First-principles data

- α-cristobalite SiO2(101) with 4.9 single silanols per nm², band of the Si-O stretch of OH bonded to Si (mixed with the bend of OH bonded to Si; the lower in wavenumber of 2 such; one mode per cell) at the reacting site after the step O-H* + MoCl5 → O-MoCl4* + HCl, 1.6 nm² cell: r²SCAN+rVV10 (remark: not checked against measurements; the product may have lower forms) out-of-plane IR intensity per cell 27 km/mol